Computed values

| Formula | Space group | Case | Functional | Remark | Principal ¹⁴N hyperfine value (smallest in size) [MHz] | Principal ¹⁴N hyperfine value (middle in size) [MHz] | Principal ¹⁴N hyperfine value (largest in size) [MHz] | Core-polarization part of the isotropic ¹⁴N hyperfine coupling [MHz] |
|---|---|---|---|---|---|---|---|---|
| wurtzite gallium nitride | P6<sub>3</sub>mc, hexagonal | Ca on the Ga site, charge +1, spin 1, about Cs symmetry, nucleus: N with 4 Ga at 1.93 to 1.96 Å, 2.91 Å from the atom with the most spin, mean of 2 alike | HSE06 | - | 0.01 | 0.02 | 5.68 | -1.88 |
| wurtzite aluminum nitride | P6<sub>3</sub>mc, hexagonal | S-Mg pair (S<sub>N</sub>–Mg<sub>Al</sub>), charge +1, spin 1/2, about Cs symmetry, nucleus: N with 4 Al at 1.87 to 1.90 Å, 2.92 Å from the atom with the most spin, mean of 2 alike | HSE06 | - | -0.71 | -0.72 | 6.79 | -2.37 |
| h-BN | P63/mmc | vacancy of B, at the measured lattice, charge 0, spin 1/2, about C2v symmetry, nucleus: N with 2 B at 1.41 Å, 2.76 Å from the atom with the most spin | HSE06 | may be spin-contaminated | -23.7 | -28.0 | -134 | 36.3 |